* free-standing HfO2 slab (parent phase: tetragonal P42/nmc, orientation: (001), cation layers: 6), uncapped and unpassivated, modeled in a 1×2 cell, hkl referred to a 3.6 × 3.6 × 5.2 Å unit cell: LDA on r2SCAN+rVV10 geometries (remark: not checked against measurements) relative energy of the parent bulk polymorph, referenced to bulk monoclinic P21/c 114.6 meV per cation
* free-standing Hf0.5Zr0.5O2 slab (parent phase: tetragonal P42/nmc, orientation: (112), cation layers: 10), hkl relative to a 3.6 Å × 3.6 Å × 5.2 Å cell, alternating Hf and Zr cation planes, unpassivated: LDA on r2SCAN+rVV10 geometries (remark: not checked against measurements) relative energy of the parent bulk polymorph, referenced to bulk monoclinic P21/c 84.7 meV per cation
* cubic ZrO2 (111) slab model (space group P-43m, 3 cation layers, no substrate), clean surface, symmetry-constrained: PBEsol on r2SCAN+rVV10 geometries (remark: not checked against measurements) relative energy of the parent bulk polymorph, referenced to bulk monoclinic P21/c 100.1 meV per cation